aqueous [Sr(C2H4NO2)(H2O)7]⁺, dodecahedral, singlet, ligand bound by 1 carboxyl O; ligand, in any protonation state: glycinate by ωB97M-V/SMD//B3LYP-D4 with 12 explicit outer waters => total intrinsic atomic orbital charge on the outer waters 0.27 e
dication [Ni(C6H5N3)(H2O)5]²⁺ in water, octahedral, triplet, ligand bound by 1 ring N, protonated at ring N; ligand, in any protonation state: benzotriazole by ωB97M-V/SMD//B3LYP-D4 with 12 explicit outer waters => total intrinsic atomic orbital charge on the outer waters 0.48 e
dication [Ga(C6H5O)(H2O)5]²⁺ in water, octahedral, singlet, ligand bound by 1 phenolic O; ligand, in any protonation state: phenolate by ωB97M-V/SMD//B3LYP-D4 with 12 explicit outer waters => total intrinsic atomic orbital charge on the outer waters 0.72 e
[Fe(NH3)3(OH)(H2O)2]⁺ in aqueous solution, octahedrally coordinated, four unpaired electrons, S = 2 by ωB97M-V/SMD//B3LYP-D4 with 12 explicit outer waters => total intrinsic atomic orbital charge on the outer waters -0.03 e
aqueous [Au(NH3)4]³⁺ ion, square planar, spin multiplicity 1 by ωB97M-V/SMD//B3LYP-D4 with 12 explicit outer waters => total intrinsic atomic orbital charge on the outer waters 0.53 e
aqueous [Co(C6H4O2)(H2O)4], octahedral, quartet, ligand bound by 2 phenolic O; ligand, in any protonation state: catecholate by ωB97M-V/SMD//B3LYP-D4 with 12 explicit outer waters => total intrinsic atomic orbital charge on the outer waters 0.08 e
aqueous species Al(C10H12N2O8)⁻, octahedral, singlet, ligand bound by 2 amine N and 4 carboxyl O; ligand, in any protonation state: ethylenediaminetetraacetate by ωB97M-V/SMD//B3LYP-D4 with 12 explicit outer waters => total intrinsic atomic orbital charge on the outer waters -0.44 e
aqueous-phase [MoO2(C4H5O6)(OH)(H2O)], octahedral, singlet, ligand bound by 1 alcohol OH and 1 carboxyl O, protonated at alcohol O, carboxyl O and coordinated alcohol O; ligand, in any protonation state: L-tartrate by ωB97M-V/SMD//B3LYP-D4 with 12 explicit outer waters => total intrinsic atomic orbital charge on the outer waters 0.22 e
aqueous-phase [Ru(HO2)2(OH)2(H2O)2], octahedral, triplet, ligand bound by 2 O, protonated at O ×2; ligand, in any protonation state: peroxide by ωB97M-V/SMD//B3LYP-D4 with 12 explicit outer waters => total intrinsic atomic orbital charge on the outer waters 0.14 e
aqueous [Bi(NH3)5(H2O)3]³⁺ ion, square antiprism, S = 0 by ωB97M-V/SMD//B3LYP-D4 with 12 explicit outer waters => total intrinsic atomic orbital charge on the outer waters 0.33 e
Ni(C10H12N2O8)(H2O)²⁻ (aq), octahedral, triplet, ligand bound by 2 amine N and 3 carboxyl O; ligand, in any protonation state: ethylenediaminetetraacetate by ωB97M-V/SMD//B3LYP-D4 with 12 explicit outer waters (remark: a species may have a lower form) => total intrinsic atomic orbital charge on the outer waters -0.61 e
dication [Ni(N2H4)(H2O)5]²⁺ in water, octahedral, triplet, ligand bound by 1 amine N; ligand, in any protonation state: hydrazine by ωB97M-V/SMD//B3LYP-D4 with 12 explicit outer waters => total intrinsic atomic orbital charge on the outer waters 0.39 e